Calculated properties

B6CoGa5O18 (#147)
functional: r²SCAN
density: 4.98 g/cc
energy relative to competing phases: 11 meV atom⁻¹
cohesion energy: 5.84 eV atom⁻¹

Na4Nb2SbAsO12 (C2)
functional: r²SCAN
density: 4.19 g/cc
energy relative to competing phases: 98 meV atom⁻¹
cohesion energy: 4.97 eV atom⁻¹

In8W7Se14S8 (P-6)
functional: r²SCAN
density: 6.10 g/cc
energy relative to competing phases: 54 meV atom⁻¹
cohesion energy: 4.31 eV atom⁻¹

CuMnO4P (#63)
functional: r2SCAN+U
density: 4.68 g/cc
energy relative to competing phases: 83 meV atom⁻¹

CdGeIn3N5 (#4)
functional: r²SCAN
density: 6.82 g/cc
energy relative to competing phases: 20 meV atom⁻¹
cohesion energy: 3.69 eV atom⁻¹

Fe5Sb4 (I4/m)
functional: r²SCAN
density: 7.50 g/cc
energy relative to competing phases: 86 meV atom⁻¹
cohesion energy: 3.64 eV atom⁻¹
density of states at the Fermi level: 0.55 per eV per atom

Pb2Te3Tl2 (#166)
functional: r2SCAN+rVV10
density: 8.32 g/cc
energy relative to competing phases: 19 meV atom⁻¹
cohesion energy: 3.05 eV atom⁻¹

SrFeO4 (I41/amd)
functional: r²SCAN
density: 3.75 g/cc
energy relative to competing phases: 72 meV atom⁻¹
cohesion energy: 4.81 eV atom⁻¹

GdO12Sc3Y2 (#8)
functional: r²SCAN
density: 4.88 g/cc
energy relative to competing phases: 199 meV atom⁻¹
cohesion energy: 6.24 eV atom⁻¹

CMoW (#29)
functional: r²SCAN
density: 13.00 g/cc
energy relative to competing phases: 50 meV atom⁻¹
cohesion energy: 7.15 eV atom⁻¹
density of states at the Fermi level: 0.48 per eV per atom

GaIr2 (#12)
functional: r²SCAN
density: 17.81 g/cc
cohesion energy: 5.92 eV atom⁻¹
density of states at the Fermi level: 0.673 per eV per atom

CaI3Mg2Sb (#164)
functional: r²SCAN
density: 3.92 g/cc
energy relative to competing phases: 26 meV atom⁻¹
cohesion energy: 2.90 eV atom⁻¹

BGaMgO4 (#74)
functional: r²SCAN
density: 4.85 g/cc
energy relative to competing phases: 310 meV atom⁻¹
cohesion energy: 5.43 eV atom⁻¹

ordered Cd0.5Zn0.5S (#65)
functional: r2SCAN+rVV10
density: 4.33 g/cc
energy relative to competing phases: 65 meV atom⁻¹
cohesion energy: 3.09 eV atom⁻¹

NiPd2Ti (#63)
functional: r²SCAN
density: 9.69 g/cc
energy relative to competing phases: 37 meV atom⁻¹
cohesion energy: 4.94 eV atom⁻¹
density of states at the Fermi level: 0.24 per eV per atom

Mn2O12Sc2Si (#2)
functional: r2SCAN+rVV10
density: 2.57 g/cc
energy relative to competing phases: 280 meV atom⁻¹
cohesion energy: 5.38 eV atom⁻¹